## strontium ruthenium aluminum arsenide SrRu₆AlAs₃ [P6̄m2]
DFT-PBE results
magnetic moment: 0.00 μB per atom

## WXe₂Cl₆ [Fm3̄m]
r²SCAN+rVV10 results
formation energy: -0.88 eV per atom

## lithium iron tin oxide LiFeSnO₄ [Cmc2₁]
r²SCAN+U results
magnetic moment: 0.00 μB per atom

## manganese palladium telluride Mn₄PdTe₄ [I4̄2m]
r²SCAN+rVV10 results
formation energy: -0.46 eV per atom

## potassium zinc antimonide KZnSb₂ [P4/nmm]
r²SCAN+rVV10 results
density: 4.82 g/cm³
cohesive energy: 2.37 eV/atom
states at Fermi level: 0.266 per eV per atom

## V2MoSnH [Ama2]
DFT-r2SCAN results
density: 8.22 g/cm³
cohesive energy: 4.24 eV/atom
states at Fermi level: 0.50 per eV per atom

## RaMn2Bi2 [Pnma]
DFT-r2SCAN results
formation energy: -0.46 eV per atom

## CuZn2Mn3O8 [C2/m]
DFT-r2SCAN results
formation energy: -1.75 eV per atom

## Bi₃TeSe₂F₃ [Cm]
r²SCAN+rVV10 results
density: 7.25 g/cm³
energy above competing phases: 102 meV/atom
cohesive energy: 3.32 eV/atom

## InAgRb₂Cl₆ double perovskite [Fm3̄m], gap: HSE06, wavelength: 589, thickness: 500
r²SCAN+rVV10 results
calculated Kane energy of the transition across the least direct gap: 0.00 eV

## cubic Laves phase Co₂Ta
DFT-r2SCAN results
formation energy: -0.10 eV per atom

## hafnium osmium iridium boride HfOs₂IrB [P4/mmm]
DFT-r2SCAN results
magnetic moment: 0.00 μB per atom

## Y₂YbO₄Cl [P4/mmm]
DFT-r2SCAN results
calculated least direct gap: 1.18 eV

## Na-Ag-Au compound Na₃Ag₂Au₇ [R3̄m]
DFT-r2SCAN results
shear modulus: 29 GPa
Young's modulus: 78 GPa

## Eu-Pt-Cu compound EuPt₄Cu [P6̄m2]
DFT-r2SCAN results
density: 15.41 g/cm³
energy above competing phases: 13 meV/atom
cohesive energy: 5.43 eV/atom
states at Fermi level: 1.17 per eV per atom

## CuS2 [Pnnm]
r²SCAN+rVV10 results
density: 4.38 g/cm³
energy above competing phases: -20 meV/atom
cohesive energy: 3.64 eV/atom
states at Fermi level: 0.41 per eV per atom
experiment: CuS2 (pyrite type, Pa-3): density 4.24 g/cm³